{"formula": "a-InGaZnO₄ model prepared by cooling at 3 K/ps", "case": "O atom (neighbours Ga at 1.80 Å (which has 4 O), Zn at 1.99 Å (4 O), In at 2.16 Å (6 O)), melt-quench model no. 2, without defects, 1 eV smearing, energy calibration from the experimental ZnO peak position", "xc": "LAK with a full core hole on r2SCAN geometries", "remark": "not checked against measurements; a learned potential made the glass", "O K-edge XANES peak height (absolute cross section, peak 1 of 3) [Mb]": 1.13, "cross section at the 2nd of 3 maxima in the O K-edge NEXAFS [Mb]": 0.80, "σ_peak (O K-edge XAS, peak 3 of 3) [Mb]": 0.41}